Simulation summary

| Formula | Space group | Case | Theory | Result |
|---|---|---|---|---|
| Sn2Si3C5 | P3m1, No. 156 | N at the C position (site 5 of 5), substituted fraction x = 1/15 | DFT (PBE) | substitution energy 0.35 eV |
| lanthanum ruthenium phosphide (LaRu2P2) | I4/mmm, No. 139 | (101) slab, 11.3 Å thick layer | DFT (PBEsol) | average nearest-neighbour interatomic distance 2.459 Å; slab thickness d between the centres of the outermost atoms 10.19 Å; minimum interatomic distance 2.234 Å |